DFT results

Task: estimate the DFT-PBEsol result for HfRhRuZr in F-43m.
Answer: Poisson's ratio (Hill average) 0.388, longitudinal speed of sound in a polycrystal 4.715 km/s, transverse speed of sound in a polycrystal 2.016 km/s and elastic Debye temperature 264.6 K